DFT results

NiSi (space group P63/mmc), started as wurtzite; PW91; DOS within ~0.2 eV of E_F 0.508 states/eV per atom; mean Fermi speed 6.818 10⁵ m/s
orthorhombic Ti2V2Si3Pd (space group Pmmm, orthorhombic); DFT (PBE); DOS within ~0.2 eV of E_F 0.822 states/eV per atom
rhombohedral Ti2BiLaO6 (space group R32, rhombohedral); PBEsol+U; DOS within ~0.2 eV of E_F 0.382 states/eV per atom
cubic AlGd3B (space group Pm-3m, cubic); revPBE; DOS within ~0.2 eV of E_F 0.993 states/eV per atom; spin polarization around the Fermi energy -63.10 %; maximum spin magnetic moment on a single atom 7.265 μ_B